{"compound": "amorphous In-Ga-Zn-O (In:Ga:Zn = 3:1:1)", "system": "O atom (bonded to 3 In and 1 Ga; 3.30 Å from the defect) at an O vacancy (charge +2; the missing O was bonded to 2 In and 1 Ga; nearest metals Ga at 2.1 Å, In at 2.2 Å, In at 2.3 Å, In at 3.1 Å and Zn at 3.4 Å)", "method": "r2SCAN", "remark": "such values missed their lab check; a learned potential made the glass", "quadrupole coupling C_Q of ¹⁷O [MHz]": 2.88, "field-gradient asymmetry η": 0.46}
{"compound": "4H-silicon carbide", "system": "C antisite on the Si site adjacent to vanadium at the Si position, 4H polytype, charge -1, C1 symmetry, local vibrational mode: the 2nd highest of 5 found about its light atoms, mostly of atoms other than the defect's C, in a phonon gap", "method": "PBEsol at r2SCAN's lattice", "remark": "its lab check passed, but had no case like this; the defect has a further local mode, which wasn't calculated", "harmonic wavenumber (96-site cell, one k-point) [cm-1]": 698}
{"compound": "reaction Ni(CH2CHCH2)(Cp)* → Ni(cyclo[CCHCHCHCH])(CH2CHCH2)* + H* on Al-terminated Ni2Al3(10-11)", "method": "r2SCAN+rVV10//rev-vdW-DF2", "remark": "this method puts whole depositions too far uphill; an adsorbate's ring lies on the surface, and has nearly left its metal", "reaction energy (each species adsorbed separately) [eV]": -2.62}
{"compound": "O vacancy with added H near the amorphous Al₂O₃/amorphous SiO₂ interface", "system": "1.7 Å into the amorphous SiO2 from interface 1", "method": "HSE06", "remark": "one site in one model; the passivant doesn't stay bonded at the defect", "net spin moment (charge state +3) [μB]": 0.00, "length of the H atom's shortest bond, to O (charge state +3) [Å]": 0.967, "intrinsic atomic orbital (IAO) charge of the H atom (charge state +3) [e]": 0.43}
{"compound": "*CH₃CH₂I → *CH₃CHI + *H over Ni(111)", "method": "optB88-vdW//rev-vdW-DF2", "remark": "the same calculation in rev-vdW-DF2 missed its lab check; the path may rise further; only an estimate, as no saddle converged; a reactant or product has no intact minimum; further bonds break past the saddle", "activation barrier from the adsorbed reactant [eV]": 0.33, "energy of the transition state relative to the gas-phase reactant [eV]": -0.78}
{"compound": "single quintuple layer of In₂S₂Se in the α-In₂Se₃ type with S-In-Se-In-S atomic sheets from the bottom", "system": "in a form with sixfold metals and the middle anion centred (AbCaB), on the polar form's lattice", "method": "r2SCAN+rVV10", "remark": "not checked against measurements", "energy relative to the polar form [meV per 5-atom cell]": -42.03}
{"compound": "a-GaZnO (Ga:Zn = 1:2)", "system": "Ga atom (with a share of the trapped electrons; neighbours O at 1.91, 1.93 and 2.00 Å; nearest metal Zn at 2.47 Å; 1.42 Å from the defect) at an O vacancy (charge 0; the missing O was bonded to 1 Ga and 3 Zn; nearest metals Ga at 1.4 Å, Zn at 2.0 Å, Zn at 2.4 Å, Zn at 2.5 Å and Ga at 3.4 Å)", "method": "HSE06 on r2SCAN geometries", "remark": "such values missed their lab check; a learned potential made the glass; includes a lasting rearrangement of the glass", "quadrupole coupling C_Q of ⁷¹Ga [MHz]": -28.1, "field-gradient asymmetry η": 0.65}
{"compound": "Ta on Hf's site near the interface of monoclinic HfO2(001) on amorphous SiO2", "system": "1.0 Å into the monoclinic HfO2 from interface 2, at a site bonded to 7 O", "method": "HSE06", "remark": "one site in one model", "net spin moment (charge state +1) [μB]": 0.00, "length of the Ta atom's shortest bond, to O (charge state +1) [Å]": 1.821, "intrinsic atomic orbital (IAO) charge of the Ta atom (charge state +1) [e]": 1.89}
{"compound": "cluster of 5 indium atoms on the molybdenum (110) surface with half a monolayer of oxygen ordered (2×1) in threefold hollow sites", "system": "lowest flat-lying form", "method": "r2SCAN+rVV10", "shortest In-In distance within the cluster [Å]": 3.10, "shortest distance to a surface O atom [Å]": 2.38, "net Bader charge on the cluster [e]": 1.80, "net Hirshfeld spin moment on the cluster [μB]": 0.0, "adhesion energy against the free cluster frozen in this shape (positive if bound) [eV]": 9.46}
{"compound": "wurtzite gallium nitride", "space_group": "P6₃mc", "system": "Be at the Ga position adjacent to Be at the Ga position, charge -1, spin 1/2, about Cs symmetry, nucleus: N with 4 Ga at 1.94 to 1.96 Å, 3.0 Å from the atom with the most spin, mean of 2 alike", "method": "HSE06", "net p spin on the atom (in its PAW sphere) [electrons]": 0.022}
{"compound": "TaN", "space_group": "Fm-3m", "system": "free-standing 0.78 nm thick (110) film, 5 atomic layers, 300 K, current along [001]", "method": "PBEsol on rescaled r2SCAN geometries", "remark": "not checked against measurements", "ballistic conductance per width [G₀/nm]": 7.65, "ballistic conductance per cross-sectional area [×10¹⁵ S/m²]": 0.766, "ratio to the bulk's ballistic conductance per area": 0.511, "ratio to the bulk's conductivity (at the same constant relaxation time)": 0.249, "share of the ballistic conductance in the majority spin channel [%]": 49}
{"compound": "aqueous oxidation of the Si-Si bond of SiH(OSiH3)(SiH3)-SiH3 (a cluster model of silicon's native oxide) by peracetic acid with HF", "system": "3 further explicit waters, etchant at 1 mol/L, its parts already together, multistep oxidation", "method": "PBE0-D3(BJ)/SMD//B3LYP-D4", "remark": "this method missed its lab check; the change with temperature is unreliable", "log10 of the Eyring rate per bond in s⁻¹ (80 °C, 1 mol/L of preassociated etchant)": -1.0}
{"compound": "Al(N(CH₃)₂)3I(a) → Al(N(CH₃)₂)3(a) + I(a) on Al/Cu-terminated η2-CuAl(001) in the b < c < a setting", "method": "r2SCAN+rVV10//rev-vdW-DF2", "remark": "this method puts whole depositions too far uphill", "reaction energy (each species adsorbed separately) [eV]": 0.10}
{"compound": "ruthenium aluminide (RuAl)", "space_group": "Pm-3m", "system": "pair of nitrogen interstitials, CsCl type structure, 108-site supercell, 3.65 Å apart, sharing 1 host neighbour, each N beside 2 Al and 4 Ru", "method": "r2SCAN", "change in the relaxation volume on pairing [Å³]": 0.0, "largest displacement of a host atom [Å]": 0.34, "Bader charge of N [e]": -1.69, "shortest N-Al distance [Å]": 1.82}
{"compound": "clean (110) surface of GaAs", "system": "reaction Ga(CH3)3(g) → Ga(CH3)2* + CH3* (dissociative adsorption; Ga(CH3)2 goes to the N atom and CH3 to the Ga atom) at two bonded surface atoms (bare Ga and bare N), 1.35 nm² cell", "method": "r2SCAN+rVV10", "remark": "the adsorbed state is at another site", "zero-point correction to the adsorption energy before reaction [eV]": 0.03}
{"compound": "diniobium nitride (Nb₂N)", "space_group": "P-31m", "system": "O hopping between interstitial positions, in the slowest direction, along [001]", "method": "RPBE + harmonic transition-state theory on rescaled r2SCAN geometries and vibrations", "remark": "not checked against measurements", "log10 of the diffusivity in m²/s (100 °C)": -39.2, "log10 of the diffusivity in m²/s (400 °C)": -24.4, "log10 of the diffusivity in m²/s (800 °C)": -17.5, "activation energy of diffusion (Arrhenius slope at 400 °C) [eV]": 2.46, "log10 of the diffusion prefactor D0 in m²/s (400 °C)": -5.9}
{"compound": "CdSe:I (wurtzite, P6₃mc) with I replacing 2.78% of the Se atoms (4.9×10²⁰ cm⁻³)", "system": "periodic array of neutral dopants, at the undoped r2SCAN+rVV10 lattice, no spin-orbit coupling", "method": "HSE06 on r2SCAN geometries", "remark": "not checked against measurements", "number of free electrons per dopant": 1, "calculated band gap of the undoped host [eV]": 1.556}
{"compound": "reaction chd* → cyclo[CH2CHCHCHCHCH]* + H* on Si/Ti-terminated Ti5Si3(0001)", "system": "chd: 1,3-cyclohexadiene", "method": "r2SCAN+rVV10//rev-vdW-DF2", "remark": "not checked against measurements; run without spin, with rev-vdW-DF2's change with spin added; the program warned about an electronic state", "reaction energy (each species adsorbed separately) [eV]": -1.07}
{"compound": "one hydrogen atom introduced into the amorphous W₂C structure", "system": "in one cell, at the most stable site, with nearby atoms W 1.88, W 1.93, W 2.00 Å away", "method": "r2SCAN", "remark": "a learned potential made the glass", "vibrational frequency of H in the fixed host (lowest of three modes) [cm⁻¹]": 879, "vibrational frequency of H in the fixed host (middle of three modes) [cm⁻¹]": 1178, "vibrational frequency of H in the fixed host (highest of three modes) [cm⁻¹]": 1338}
{"compound": "CHCCHO adsorbed on Rh(100)", "method": "detailed balance with unit sticking on optB88-vdW//rev-vdW-DF2", "remark": "the same calculation in rev-vdW-DF2 missed its lab check on binding energies", "log10 of the desorption rate constant in s⁻¹ (200 °C)": -21.5, "log10 of the desorption rate constant in s⁻¹ (300 °C)": -14.3, "log10 of the desorption rate constant in s⁻¹ (400 °C)": -9.4}
{"compound": "the aqueous oxidation of the Si-Si bond of SiH-Si at a corner of a ten-atom cage cut from silicon and capped with H, as on a (111) face (a cluster model of silicon) by peracetic acid with HF", "system": "3 further explicit waters, etchant at 1 mol/L, its parts already together, multistep oxidation", "method": "PBE0-D3(BJ)/SMD//B3LYP-D4", "remark": "this method missed its lab check; in ωB97M-V/SMD it lies below a neighboring minimum, so is no barrier from that side", "Gibbs energy of the first transition state relative to the separated reactants (Si-O forms and H transfer, 25 °C) [kJ/mol]": 106.2}
{"compound": "wurtzite aluminum nitride", "system": "S at the N position adjacent to S at the N position, charge -1, spin 1/2, about Cs symmetry, nucleus: N with 4 Al at 1.83 to 1.89 Å, 1.89 Å from the atom with the most spin, mean of 2 alike", "method": "r2SCAN on HSE06 geometries", "remark": "in a test radical the isotropic part was over 25% off the all-electron value", "isotropic ¹⁴N hyperfine coupling a [MHz]": 40.1, "axial ¹⁴N hyperfine coupling b (A∥ = a + 2b) [MHz]": 2.01}
{"compound": "metathesis reaction BCl(CH₃)₂ + Al(CH₃)₃ → B(CH₃)₃ + Al(CH₃)₂Cl in the gas phase", "method": "transition-state theory with Eckart tunneling on PW6B95-D3(BJ)//ωB97X-D3(BJ)", "remark": "not checked against measurements; overstated, as the saddle lies below the reactants", "log10 of the rate constant in cm³ molecule⁻¹ s⁻¹ (100 °C, high-pressure limit)": -13.1, "log10 of the rate constant in cm³ molecule⁻¹ s⁻¹ (200 °C, high-pressure limit)": -13.5, "log10 of the rate constant in cm³ molecule⁻¹ s⁻¹ (300 °C, high-pressure limit)": -13.7, "log10 of the rate constant in cm³ molecule⁻¹ s⁻¹ (400 °C, high-pressure limit)": -13.8}
{"compound": "amorphous HfO2 with 6.7 OH per nm²", "system": "band of the Hf-O stretch of OH bonded to Hf (mixed with the bend of OH bonded to Hf; 2 modes per cell) at the reacting site before the step O-H* + MoO2Cl2 → O-MoO2Cl* + HCl, 1.2 nm² cell", "method": "rev-vdW-DF2", "remark": "one small patch, and a learned potential made the glass", "mean length of the stretching bonds [Å]": 2.023}